DFT results

* AlCr [No. 129], (101) facet, 10.6-Å-thick slab: HSEsol theoretical band gap 0.00 eV
* HfTi3Mn2 [P4/mmm]: PBEsol+DMFT theoretical band gap 0.00 eV
* BaCu₂Sr₃ [No. 12], (110) facet, 12.5-Å-thick slab: HSE06 theoretical band gap 0.00 eV
* copper aluminum diselenide [No. 160], (112̄0) facet, 7.9-Å-thick slab: HSE06 theoretical band gap 2.03 eV [expt.: bulk CuAlSe2 (chalcopyrite, I-42d): band gap = 2.67 eV]
* CaIn₂Pd₄ [No. 140], (101) facet, 11.6-Å-thick slab: HISS theoretical band gap 0.00 eV
* 4H-germanium [No. 194], (101̄1) facet, d_slab = 4.2 Å, hydrogen termination: HSE06 theoretical band gap 2.58 eV
* Ca₂F₈Rh [No. 12], (001) facet, 8.5-Å-thick slab: GGA-PBEsol (remark: doubtful: the gap is so narrow that the bands may be crossed or inverted) theoretical band gap 0.02 eV
* Y3PtGa3Sn2 [P-62m], (10-10) surface, 18.8 Å film: r2SCAN+SOC theoretical band gap 0.00 eV